Task: estimate the r2SCAN meta-GGA result for a Zn atom (bonded to 5 O; to 4 O without the defect; 2.89 Å from the defect) at interstitial H (charge +1; as a hydroxyl; nearest metals Ga at 2.5 Å, Zn at 2.5 Å, Zn at 2.9 Å, In at 3.1 Å and In at 3.4 Å) in amorphous InGaZnO4 of low density (5.24 g/cm³) (remark: not checked against measurements; a learned potential made the glass; without the cell's charged background, about 0.2 eV higher per unit of positive charge; with the core hole its sign may differ).
Answer: initial-state ΔBE(Zn 1s) vs. the Zn mean in the defect-free film -0.16 eV and initial-state Zn 1s core-level shift (CLS) from the same atom's binding energy in the pristine structure -0.12 eV

Q: What does r2SCAN meta-GGA give for a Zn atom (bonded to 4 O; 3.17 Å from the defect) at an O vacancy (charge +2; the missing O was bonded to 1 Ga and 3 Zn; nearest metals Zn at 2.1 Å, Zn at 2.4 Å, Ga at 2.5 Å, Ga at 2.9 Å and Zn at 3.2 Å) in amorphous oxide with a metal composition of In:Ga:Zn = 1:3:6 (remark: not checked against measurements; a learned potential made the glass; the structure isn't a minimum in HSE06; includes a lasting rearrangement of the glass; without the cell's charged background, about 0.2 eV higher per unit of positive charge; with the core hole its sign may differ)?
A: The initial-state ΔBE(Zn 1s) vs. the Zn mean in the defect-free film is 0.05 eV and the initial-state Zn 1s core-level shift (CLS) from the same atom's binding energy in the pristine structure is -0.34 eV.

Q: What does r2SCAN meta-GGA give for a Zn atom (bonded to 4 O; 3.97 Å from the defect) at interstitial H (charge -1; as H on metal; nearest metals Zn at 1.7 Å, In at 2.0 Å, In at 2.6 Å, Zn at 3.0 Å and Ga at 3.1 Å) in amorphous In-Ga-Zn oxide (In:Ga:Zn = 1:2:1) (remark: not checked against measurements; a learned potential made the glass; usually not the lowest form at this charge; without the cell's charged background, about 0.2 eV higher per unit of positive charge; with the core hole its sign may differ)?
A: The initial-state ΔBE(Zn 1s) vs. the Zn mean in the defect-free film is -0.05 eV and the initial-state Zn 1s core-level shift (CLS) from the same atom's binding energy in the pristine structure is -0.06 eV.

Q: What does r2SCAN meta-GGA give for a Zn atom (bonded to 4 O; 3.93 Å from the defect) at an O vacancy (charge 0; the missing O was bonded to 1 In, 1 Ga and 1 Zn; nearest metals Ga at 1.5 Å, Zn at 1.7 Å, In at 2.4 Å, Zn at 3.2 Å and In at 3.7 Å) in amorphous oxide with a metal composition of In:Ga:Zn = 5:1:6 (remark: not checked against measurements; a learned potential made the glass; with the core hole its sign may differ)?
A: The initial-state ΔBE(Zn 1s) vs. the Zn mean in the defect-free film is -0.01 eV and the initial-state Zn 1s core-level shift (CLS) from the same atom's binding energy in the pristine structure is -0.23 eV.

Q: What does r2SCAN meta-GGA give for a Zn atom (with a share of the trapped electrons; neighbours O at 1.91, 2.01 and 2.04 Å; nearest metal Ga at 2.50 Å; 3.28 Å from the defect) at interstitial H (charge -1; as a hydroxyl; nearest metals Zn at 2.5 Å, Zn at 2.5 Å, Zn at 2.5 Å, Zn at 2.6 Å and Zn at 3.1 Å) in amorphous oxide with a metal composition of In:Ga:Zn = 1:1:4 (remark: not checked against measurements; a learned potential made the glass; metals trap two of the electrons, and in HSE06 such forms are almost never as stable as charge +1; without the cell's charged background, about 0.2 eV higher per unit of positive charge; with the core hole its sign may differ)?
A: The initial-state ΔBE(Zn 1s) vs. the Zn mean in the defect-free film is 0.58 eV and the initial-state Zn 1s core-level shift (CLS) from the same atom's binding energy in the pristine structure is 0.67 eV.

Task: estimate the r2SCAN meta-GGA result for a Zn atom (bonded to 5 O; 3.49 Å from the defect) at interstitial H (charge +1; as a hydroxyl; nearest metals Zn at 2.3 Å, In at 2.6 Å, In at 2.7 Å, In at 2.8 Å and In at 2.9 Å) in amorphous In-Ga-Zn oxide (In:Ga:Zn = 5:1:3) (remark: not checked against measurements; a learned potential made the glass; without the cell's charged background, about 0.2 eV higher per unit of positive charge; with the core hole its sign may differ).
Answer: initial-state ΔBE(Zn 1s) vs. the Zn mean in the defect-free film -0.09 eV and initial-state Zn 1s core-level shift (CLS) from the same atom's binding energy in the pristine structure 0.03 eV

Task: estimate the r2SCAN meta-GGA result for a Zn atom (bonded to 4 O; 2.45 Å from the defect) at interstitial H (charge -1; as a hydroxyl; nearest metals Zn at 2.4 Å, Zn at 2.4 Å, Zn at 2.6 Å, In at 2.6 Å and In at 2.7 Å) in amorphous oxide with a metal composition of In:Ga:Zn = 3:1:2 (remark: not checked against measurements; a learned potential made the glass; it may ionize in a larger cell; metals trap two of the electrons, and in HSE06 such forms are almost never as stable as charge +1; without the cell's charged background, about 0.2 eV higher per unit of positive charge; with the core hole its sign may differ).
Answer: initial-state ΔBE(Zn 1s) vs. the Zn mean in the defect-free film 0.11 eV and initial-state Zn 1s core-level shift (CLS) from the same atom's binding energy in the pristine structure -0.12 eV

Q: What does r2SCAN meta-GGA give for a Zn atom (bonded to 4 O; 2.78 Å from the defect) at interstitial H (charge -1; as H on metal; nearest metals Zn at 1.7 Å, In at 1.8 Å, Zn at 2.7 Å, Zn at 2.8 Å and Zn at 2.8 Å) in amorphous In-Zn oxide (In:Zn = 1:1) (remark: not checked against measurements; a learned potential made the glass; usually not the lowest form at this charge; without the cell's charged background, about 0.2 eV higher per unit of positive charge; with the core hole its sign may differ)?
A: The initial-state ΔBE(Zn 1s) vs. the Zn mean in the defect-free film is 0.44 eV and the initial-state Zn 1s core-level shift (CLS) from the same atom's binding energy in the pristine structure is -0.10 eV.

Q: What does r2SCAN meta-GGA give for a Zn atom (with a share of the trapped electrons; neighbours O at 1.96, 2.01 and 2.07 Å; nearest metal In at 2.59 Å; 3.77 Å from the defect) at an O vacancy holding one H (charge -1; as H on metal; the missing O was bonded to 2 In and 2 Zn; nearest metals Zn at 1.9 Å, In at 1.9 Å, Zn at 2.3 Å, In at 2.6 Å and Zn at 3.7 Å) in amorphous In-Ga-Zn oxide (In:Ga:Zn = 2:1:3) (remark: not checked against measurements; a learned potential made the glass; it may ionize in a larger cell; metals trap two of the electrons, and in HSE06 such forms are almost never as stable as charge +1; without the cell's charged background, about 0.2 eV higher per unit of positive charge; with the core hole its sign may differ)?
A: The initial-state ΔBE(Zn 1s) vs. the Zn mean in the defect-free film is 0.75 eV and the initial-state Zn 1s core-level shift (CLS) from the same atom's binding energy in the pristine structure is 0.69 eV.

Task: estimate the r2SCAN meta-GGA result for a Zn atom (bonded to 4 O; 3.16 Å from the defect) at interstitial H (charge -1; as a hydroxyl; nearest metals Ga at 2.3 Å, Ga at 2.5 Å, Ga at 2.6 Å, Zn at 3.1 Å and Zn at 3.1 Å) in amorphous Ga-Zn oxide (Ga:Zn = 1:2) (remark: not checked against measurements; a learned potential made the glass; metals trap two of the electrons, and in HSE06 such forms are almost never as stable as charge +1; without the cell's charged background, about 0.2 eV higher per unit of positive charge; with the core hole its sign may differ).
Answer: initial-state ΔBE(Zn 1s) vs. the Zn mean in the defect-free film 0.32 eV and initial-state Zn 1s core-level shift (CLS) from the same atom's binding energy in the pristine structure -0.05 eV

Q: What does r2SCAN meta-GGA give for a Zn atom (bonded to 4 O; 3.10 Å from the defect) at an O vacancy holding one H (charge +1; as H on metal; the missing O was bonded to 2 In and 2 Zn; nearest metals In at 2.1 Å, In at 2.3 Å, Zn at 2.5 Å, Zn at 3.1 Å and In at 3.7 Å) in amorphous In-Ga-Zn oxide (In:Ga:Zn = 2:1:2) (remark: not checked against measurements; a learned potential made the glass; without the cell's charged background, about 0.2 eV higher per unit of positive charge; with the core hole its sign may differ)?
A: The initial-state ΔBE(Zn 1s) vs. the Zn mean in the defect-free film is 0.02 eV and the initial-state Zn 1s core-level shift (CLS) from the same atom's binding energy in the pristine structure is 0.16 eV.

Task: estimate the r2SCAN meta-GGA result for a Zn atom (bonded to 4 O; to 5 O without the defect; 2.49 Å from the defect) at an O vacancy (charge +2; the missing O was bonded to 2 In and 2 Zn; nearest metals In at 2.2 Å, Zn at 2.5 Å, Zn at 2.5 Å, In at 2.7 Å and In at 3.2 Å) in amorphous In-Zn oxide (In:Zn = 1:3) (remark: not checked against measurements; a learned potential made the glass; without the cell's charged background, about 0.2 eV higher per unit of positive charge; with the core hole its sign may differ).
Answer: initial-state ΔBE(Zn 1s) vs. the Zn mean in the defect-free film 0.46 eV and initial-state Zn 1s core-level shift (CLS) from the same atom's binding energy in the pristine structure 0.59 eV